formula & space group & system & functional & remark & result & experiment \\
\hline
ordered Zn0.5Cd0.5InF3 & P4/mmm & at p = 3 GPa & B1WC & - & theoretical min. direct gap 3.933 eV & - \\
Fe3Cu3C2 & R32 & - & PET-OMat-S (machine-learned potential) & - & elastic tensor component C44 64.30 GPa; Poisson's ratio (Voigt–Reuss–Hill average) 0.345; longitudinal acoustic velocity (polycrystalline average) 5.662 km/s; aggregate shear-wave velocity V_S 2.751 km/s; Debye temperature (elastic) 422.1 K & - \\
C4N5S3 & P-1 & at 4 GPa & rVV10 & - & average DOS within approximately ±0.4 eV of the Fermi level 0.153 states/eV per atom & - \\
Al2PAs & R-3m & on the lattice of Ga2PAs & r2SCAN meta-GGA & - & G_VRH 44.51 GPa; E_VRH 113.8 GPa; elastic tensor component C11 150.5 GPa; elastic tensor component C12 54.73 GPa; elastic tensor component C13 44.18 GPa & - \\
MnFe3Co2Ni2 & Amm2 & at p = 20 GPa & GGA-PBEsol & - & net magnetization 1.01 μB per atom & - \\
Re3Pt12Cu & P4/mmm & +1.5% shear deformation between [001] and [100] & PET-OMat-S (machine-learned potential) & - & strain energy per atom 1.157 meV per atom; shearing stress (τ) 1.599 GPa & - \\
KHF2 (potassium hydrogen difluoride) & C2/m & cell parameters taken from TlHF2 & SevenNet-0 (machine-learned potential) & - & elastic tensor component C44 4.95 GPa; Poisson's ratio (Voigt–Reuss–Hill average) 0.227; longitudinal acoustic velocity (polycrystalline average) 3.398 km/s; aggregate shear-wave velocity V_S 2.019 km/s; Debye temperature (elastic) 245.4 K & - \\
Ni2GaS3 & Cc & - & PET-OMat-S (machine-learned potential) & - & heat of formation -0.45 eV atom⁻¹ & - \\
ordered YGa2Sc0.5Al0.5N4 & Amm2 & - & r2SCAN meta-GGA & - & 50th-percentile optical transition energy 6.448 eV & - \\
MnFe2PtNi2 & C2/m & - & r2SCAN-L & - & net magnetization 1.75 μB per atom & - \\
Cu3AsS4 & Pc & - & HSE06 hybrid DFT & - & theoretical band gap E_g 0.00 eV & Cu3AsS4 (enargite, Pmn21): band gap 1.3 eV \\
HgZn5S5Se & P3m1 & - & GGA-PBEsol & - & electron effective mass m* 0.14 m0 & - \\
Y4In2O & P21/m & -2% (001) biaxial strain & r2SCAN meta-GGA & - & cell volume per atom 25.8 Å³ per atom & - \\
Ti2W3O12 & Pbcn & - & HSE06 hybrid DFT & - & net magnetization 0.12 μB per atom & - \\
TiMoN2 & P-3m1 & - & MACE-MPA-0 (machine-learned potential) & - & heat of formation -0.97 eV atom⁻¹ & - \\
GeSi4C5 & P3m1 & on the lattice of SnSi4C5 & GGA-PBEsol & - & bulk elastic modulus 161 GPa & - \\
LiAlZr2O6 & Pmm2 & - & SevenNet-l3i5 (machine-learned potential) & - & heat of formation -2.76 eV atom⁻¹ & - \\
Co5Pd3 & R3m & - & EAM (force field) & - & cell volume per atom 12.7 Å³ per atom & - \\
VAu2 & Cmcm & -0.5% (001) biaxial strain & GGA-PBEsol & - & average DOS within approximately ±0.4 eV of the Fermi level 0.939 states/eV per atom; highest spin magnetic moment among all atomic sites 1.841 Bohr magnetons; strain energy per atom 0.080 meV per atom; average in-plane normal stress (+ tensile, − compressive) -1.910 GPa & - \\
C5H4N2O3S2 & P-1 & - & HSE06+D3 & - & distance from N to its farthest first-shell neighbor 1.024 Å & - \\
PbGe3 & P-4m2 & - & DFT-LDA & without LO-TO splitting & highest phonon wavenumber at q = 0 (without LO–TO splitting) 248 cm-1 & - \\
ordered SrAl1.5Ga0.5Se4 & Pm & cell parameters taken from Ba2Al3GaSe8 & r2SCAN meta-GGA & - & theoretical min. direct gap 3.241 eV & - \\
ordered ZrI2Br0.5Cl0.5 & Pm & at p = 6 GPa & MS0 & - & average DOS within approximately ±0.2 eV of the Fermi level 0.349 states/eV per atom & - \\
CsScCdF6 & P312 & - & HSE06 hybrid DFT & - & theoretical min. direct gap 7.318 eV & - \\